Calculated properties

bixbyite (Ia-3) In2O3 with a hydroxylated (111) face carrying bridging OH at an areal density of 3.4 nm⁻², surface In atom (bonded to 5 O, and to O of the adsorbate; 1.3 Å below the adsorbate-free surface's top heavy atom) beside reacted acetylacetone (enol) (split into C5H7O2 (on In) and H (on O)), 0.56 nm⁻² coverage | r2SCAN ΔSCF on r2SCAN+rVV10 geometries (remark: other products may be lower) | binding energy offset of the indium 3d5/2 photoemission peak from the substrate's own peak 0.49 eV | In 3d5/2 CLS in the initial-state approximation, relative to the substrate peak 0.40 eV | In 3d5/2 core-level shift from the substrate line (final-state part only) 0.09 eV
hydroxylated wurtzite ZnO(0001), with 5.6 bridging OH per nm², In atom (in C5H13InNO; bonded to C and O, and to 2 O of the surface) of the adsorbed product of the step O-InMe(dmp)* + H2O → O-In(OH)(dmp)* + CH4 (earlier: InMe2(dmp) binds at O-H and loses Me as CH4; dmp = 3-dimethylaminopropyl), coverage 0.92 per nm² | HSE06 ΔSCF on r2SCAN+rVV10 geometries (remark: not checked against measurements; the slab has an unscreened polarization field; the product may have lower forms) | core-level In 3d5/2 binding-energy shift (relative to In bonded to 3 C and N in gaseous InMe2(dmp)) -1.73 eV
bare InAs (110) substrate, surface In atom (bonded to 3 As, and to N of the adsorbate; 0.3 Å below the adsorbate-free surface's top heavy atom; one of 2 alike) beside the adsorbed product of the step N2H4 → NHNH2* + H* (N2H4 dissociates at a bond to H), 0.64 nm⁻² coverage | HSE06 ΔSCF on r2SCAN+rVV10 geometries (remark: its lab check passed, but had no case like this; the product may have lower forms) | binding energy offset of the indium 3d5/2 photoemission peak from the substrate's own peak -0.03 eV
hydrogen-passivated Si0.5Ge0.5(100)-2×1 surface (one H on each dimer atom), In atom (in C2H6In; bonded to 2 C, and to Si of the surface) of the adsorbed product of the step Si-H* + InMe3 → Si-InMe2* + CH4, 0.82 nm⁻² coverage | HSE06 ΔSCF on r2SCAN+rVV10 geometries (remark: not checked against measurements; one random arrangement of the alloy; the product may have lower forms) | In 3d5/2 binding energy shift relative to In bonded to 3 C in gas-phase trimethylindium -1.32 eV